DFT results

K3CaHP2O8 in C2/m, neutral Ca vacancy, 60-atom cell, from the pure elements by PET-OMat-S+D3(BJ) (machine-learned potential) => formation energy E_f 9.65 eV
tetragonal RuFe₂Al₃(110) slab in #123, 8.2 Å thin film by r2SCAN meta-GGA (remark: doubtful: it includes the strain energy of another functional's geometry) => γ_surf 1.72 J m-2
rhombohedral KBiSTe in #160 by PET-OMAD-S (machine-learned potential) => mean atomic volume 31.1 A^3/atom
rhombohedral Au₂CuZn₄ in #166, neutral Cu antisite on the Zn site (13-fold site), 28-atom cell, chemical potentials of the pure elements by r2SCAN+SOC => formation energy E_f 0.34 eV
Cs2AgInCl6 in I4/mmm, S substituting for Cl, 1 in 18 by DFT (PBEsol) => total spin moment per cell 0.992 μ_B, largest local magnetic moment (spin contribution) 0.452 μ_B
FeIn2Se4 in I-42m by TM => density of states within about 0.4 eV of the Fermi energy 0.202 states/eV per atom, spin polarization near EF -87.98 %, largest local magnetic moment (spin contribution) 3.239 μ_B
Ta6Ru7 in R-3m, (10-11) surface, 4.4 Å film by r2SCAN meta-GGA => density of states within about 0.2 eV of the Fermi energy 1.059 states/eV per atom
rhombohedral Cr₂CoGaO₆ in #146, Ni-for-Co substitution, Ni doping level: 14.3% by DFT (PBEsol) => calculated largest spacing between adjacent energy levels near the Fermi level 0.527 eV, calculated gap between the highest occupied and lowest unoccupied levels 0.000 eV
IrCo3Ni2 in P3m1, (11-20) surface, 6.4 Å film by HISS (remark: doubtful: it includes the strain energy of another functional's geometry) => γ_surf 1.57 J m-2
triclinic Pd₈Si₂S in #2, neutral missing Pd atom (13-fold site), 33-atom cell, chemical potentials of the pure elements by r2SCAN meta-GGA => formation energy E_f 0.97 eV
triclinic AgZnPS₃O in #1 by LMBJ => conduction-band effective mass 1.22 m_e
chalcopyrite CuBS₂, Pd-for-Cu substitution, on 1 of 8 sublattice sites by DFT (PBEsol) => substitutional energy 1.02 eV
tetragonal MgTi₂Pd₉ in #123, neutral missing Ti atom, 48-atom cell, chemical potentials of the pure elements by r2SCAN meta-GGA => formation energy E_f 4.05 eV
Ba3LaO4 in C2/m, neutral N interstitial, 32-atom cell, from the pure elements by OFR2 (remark: doubtful: it includes the strain energy of another functional's geometry) => formation energy E_f -0.46 eV
hexagonal CaPt₃PdB in #191, neutral Pt antisite on the Pd site, 36 atoms/cell by r2SCAN meta-GGA => density of states within about 0.4 eV of the Fermi energy 0.415 states/eV per atom
Au6Cu5 in Immm, (001) surface, 11.8 Å film by HSE06 hybrid DFT (remark: doubtful: it includes the strain energy of another functional's geometry) => γ_surf 1.03 J m-2
cubic IrSn₂(311) slab in #225, 3.8 Å thin film by HSE06 hybrid DFT => calculated bandgap energy 0.00 eV [expt.: bulk IrSn2 (Fm-3m): band gap = 0 eV (a metal, no gap)]
V4Ni3 in P6/mmm by RPA@r2SCAN => formation energy from the elements -0.17 eV/atom
monoclinic La₂Ni₂Ga(010) slab in #15, 8.2 Å thin film by EV93 => E_vac − EF 2.60 eV
monoclinic SrRhBi in #11 by DFT (PBEsol) => mean atomic volume 28.9 A^3/atom
AlN in P42/mnm, (110) surface, 16.8 Å film by HSE12s => calculated bandgap energy 3.73 eV [expt.: bulk AlN (P63mc): band gap = 6.0 eV (direct)]
hexagonal Ca₃SeC₃ in #187 by TASK (remark: doubtful) => conduction-band effective mass 1.31 m_e
orthorhombic V₂NbMoTe₈ in #25 by rVV10 => density of states within about 0.4 eV of the Fermi energy 0.582 states/eV per atom, spin polarization near EF -4.32 %, largest local magnetic moment (spin contribution) 1.038 μ_B
hexagonal Nb₂Cr₃Si in #194 by optB86b-vdW (remark: doubtful: it includes the strain energy of another functional's geometry) => formation energy from the elements -0.33 eV/atom
BaMgZn2 in R-3m by PET-OMat-S (machine-learned potential) => formation energy from the elements -0.14 eV/atom
monoclinic NaTlCdTe₂ in #12, neutral missing Tl atom, 30-atom cell, chemical potentials of the pure elements by r2SCAN meta-GGA => formation energy E_f 1.41 eV
monoclinic Al₂Te₃(010) slab in #9, 19.0 Å thin film by DFT (PBEsol) => calculated bandgap energy 0.98 eV [expt.: bulk Al2Te3 (phase not stated): band gap = 2.4 eV]
rhombohedral CsK₂Au₃Sb₂ in #166 by DFT (PBEsol) => calculated largest spacing between adjacent energy levels near the Fermi level 0.822 eV, calculated gap between the highest occupied and lowest unoccupied levels 0.822 eV
tetragonal Mg₃Sc₄Rh in #123 by PET-OMat-S (machine-learned potential) => Voigt–Reuss–Hill shear modulus 31.22 GPa, E_VRH 79.02 GPa, elastic modulus C11 104.4 GPa, elastic modulus C12 38.71 GPa, elastic modulus C13 42.66 GPa, elastic modulus C33 63.18 GPa
monoclinic ZrTiNbN₃(010) slab in #15, 4.7 Å thin film by r2SCAN meta-GGA => γ_surf 2.61 J m-2
tetragonal Ti₂RuSi₂(100) slab in #127, 9.2 Å thin film by r2SCAN meta-GGA => calculated bandgap energy 0.00 eV
orthorhombic InAlS₂ in #62 by rev-vdW-DF2 => formation energy from the elements -0.88 eV/atom